DFT results

When the reaction Si-O + HF → Si-F + H-O of one molecule with one Si-O bond in Zn$_2$SiO$_4$ in the amorphous state (at one typical 1.65 Å bond of the attacked SiO4 unit, leaving O shared by 1 Si and 2 Zn, its other bonds at 117° and 134° to this one) is calculated with rev-vdW-DF2 on r2SCAN+rVV10 geometries (remark: not checked against measurements; a learned potential made the glass; the search is unsure in glasses with a metal), the pre-reaction complex (PRC) formation energy from the free gas molecule and the empty glass host is 0.01 eV.
When the reaction Si-O + HCl → Si-Cl + H-O of one molecule with one Si-O bond in fluorinated silica glass (SiOF) at 7 at.% F (simulated as Si$_{36}$F$_8$O$_{68}$) (one typical bond, r = 1.62 Å, θ(Si–O–Si) = 142°, nearest neighbors of attacked Si: 4 O, of leaving O: 2 Si) is calculated with PBE0-D3(BJ) on r2SCAN+rVV10 geometries (remark: not checked against measurements; the glass is a bond-switching model), the pre-reaction complex (PRC) formation energy from the free gas molecule and the empty glass host is -0.44 eV.